## Cu2S2SeSi (#44)
MN12-SX results
computed bandgap: 1.39 eV

## AgSe2Y (#156)
GGA-PBEsol results
remark: doubtful: two programs disagree under PBEsol
refractive index difference n_e − n_o: -0.092